Simulation summary

When ZnCu2SiSe2S2 in Fmm2 is calculated with r²SCAN, the average longitudinal optical (LO) phonon energy is 34 meV.
When SrBi2O6 in P63/mcm is calculated with r²SCAN, the average longitudinal optical (LO) phonon energy is 51 meV.
When CaGeS2 in Pmc2_1 is calculated with r²SCAN, the average longitudinal optical (LO) phonon energy is 30 meV.
When BTe in R-3m is calculated with r²SCAN+rVV10 and r²SCAN, the average longitudinal optical (LO) phonon energy is 61 meV.
We ran r²SCAN+rVV10 and r²SCAN on PdSiTe3 in C2/m and found that its average longitudinal optical (LO) phonon energy is 28 meV.
When ordered Mg0.5Zn0.5Se in Pmc2_1 is calculated with r²SCAN+rVV10 and r²SCAN, the average longitudinal optical (LO) phonon energy is 36 meV.
We ran r²SCAN+rVV10 and r²SCAN on AlAgGeSe4 in I-4 and found that its average longitudinal optical (LO) phonon energy is 30 meV.
We ran r²SCAN on AlAgSeS in I2_12_12_1 and found that its average longitudinal optical (LO) phonon energy is 35 meV.
We ran r²SCAN+rVV10 and r²SCAN on Sr3TeS2 in P-3m1 and found that its average longitudinal optical (LO) phonon energy is 30 meV.
We ran r²SCAN+rVV10 and r²SCAN on thallium tantalum selenide (Tl3TaSe4) in I-43m and found that its average longitudinal optical (LO) phonon energy is 13 meV.
We ran r²SCAN on perovskite strontium hafnium sulfide in Pnma and found that its average longitudinal optical (LO) phonon energy is 34 meV.
When Ga2Na2GeSe6 in Fdd2 is calculated with r²SCAN+rVV10 and r²SCAN, the average longitudinal optical (LO) phonon energy is 22 meV.